Computed values

Al2Ga2PAs2Sb in P1 by r2SCANh -> formation energy referenced to the I-4 phases of Ga4PAs2Sb and Al4PAs2Sb 3.382 meV/atom